Within r²SCAN+rVV10, an O atom (in a molecule with no bond to the surface; bonded to H and C; donating an H bond to O) of intact adsorbed CF3COOH on α-cristobalite SiO2(101) with 4.9 single silanols per nm² (coverage 0.61 per nm²) is found to have a bond length d(O-H) of 1.01 Å, a bond length d(O-C) of 1.30 Å, a length of the hydrogen bond donated to oxygen, measured between H and the acceptor of 1.59 Å and a height along the surface normal, measured from the adsorbate-free slab's topmost heavy atom of 1.3 Å.
Within r²SCAN+rVV10, a surface O atom (bonded to H, and to C of the adsorbate; donating an H bond to O; 0.2 Å below the adsorbate-free surface's top heavy atom) beside reacted HCHO (turned into CH3O2 (with OH from the slab, on Hf)) on OH-terminated amorphous HfO2 (6.7 OH nm⁻²) (coverage 0.84 × 10¹⁴ cm⁻²) (remark: one small patch, and a learned potential made the glass; other products may be lower) is found to have a bond length d(O-H) of 0.98 Å, an O–C(ads) bond length of 1.39 Å and a length of the hydrogen bond donated to oxygen, measured between H and the acceptor of 1.79 Å.
Within r²SCAN+rVV10, a surface O atom (bonded to H and 2 Al, and to Hf of the adsorbate; donating 2 H bonds to O; level with the adsorbate-free surface's top heavy atom; O-Al 1.85 to 2.06 Å, O-adsorbate Hf 2.30 Å) beside the adsorbed product of the step O-HfCl3* + H2O → O-HfCl2(OH)* + HCl (earlier: HfCl4 binds at O-H and loses Cl as HCl) on hydroxylated (0001) surface of α-Al2O3 with a bridging OH density of 15.3 nm⁻² (coverage 0.73 × 10¹⁴ cm⁻²) (remark: the product may have lower forms) is found to have a bond length d(O-H) of 0.98 Å and a shortest H···O distance as hydrogen-bond donor of 2.04 Å.